Task: estimate the vdW-DF-cx result for Fe3Co3Ni2 [#47].
Answer: electronic density of states near the Fermi level (within about 0.2 eV) 1.001 states/eV per atom, spin polarization P close to the Fermi level -43.70 % and maximum site-projected spin moment 2.562 μB

Task: estimate the GFN1-xTB (tight binding) result for Nb2S3Se [#156].
Answer: electronic density of states near the Fermi level (within about 0.2 eV) 1.484 states/eV per atom

Q: What does r2SCAN meta-GGA give for NbMoN2 [#164]?
A: The electronic density of states near the Fermi level (within about 0.2 eV) is 0.377 states/eV per atom and the average Fermi velocity is 6.279 10⁵ m/s.

Q: What does vdW-DF-cx give for Ta2NbPO2 [Pm]?
A: The electronic density of states near the Fermi level (within about 0.2 eV) is 0.382 states/eV per atom.

Q: What does DFT (PBEsol) give for Ti2TaVSi4 [#47]?
A: The electronic density of states near the Fermi level (within about 0.2 eV) is 0.540 states/eV per atom, the G_Hill is 72.68 GPa, the isotropic Young's modulus in the Voigt–Reuss–Hill (VRH) scheme is 189.7 GPa, the Poisson's ratio (Voigt–Reuss–Hill average) is 0.305, the polycrystalline longitudinal elastic wave velocity v_l is 6.341 km/s and the isotropic aggregate V_S is 3.359 km/s.

Task: estimate the DFT (PBEsol) result for MoRuN2 [P3m1].
Answer: electronic density of states near the Fermi level (within about 0.2 eV) 0.667 states/eV per atom

Q: What does DFT (PBEsol) give for InGaTe3 [#155] (remark: doubtful)?
A: The electronic density of states near the Fermi level (within about 0.2 eV) is 0.087 states/eV per atom.

Task: estimate the r2SCAN meta-GGA result for YCoGa5 [#123].
Answer: electronic density of states near the Fermi level (within about 0.2 eV) 0.271 states/eV per atom

Task: estimate the DFT (PBEsol) result for SrWO2Se [P4/mmm].
Answer: electronic density of states near the Fermi level (within about 0.2 eV) 0.546 states/eV per atom

Q: What does DFT (PBE) give for NbWSi4 [#12] (+2.25% isotropic strain within the (100) plane)?
A: The electronic density of states near the Fermi level (within about 0.2 eV) is 0.271 states/eV per atom, the strain energy E_s is 17.62 meV atom⁻¹ and the mean in-plane stress (negative in compression) is 8.682 GPa.

Task: estimate the DFT (PBE) result for an ultrathin sheet of Fe2PCl (uniaxially strained by -1% along a shortest lattice vector).
Answer: electronic density of states near the Fermi level (within about 0.2 eV) 0.569 states/eV per atom, spin polarization P close to the Fermi level -4.34 %, maximum site-projected spin moment 2.575 μB, strain energy E_s 0.031 meV atom⁻¹ and uniaxial stress (tension positive) 0.016 N/m

Task: estimate the DFT (PBEsol) result for RuNi3Cu2Al4 [#156].
Answer: electronic density of states near the Fermi level (within about 0.2 eV) 0.491 states/eV per atom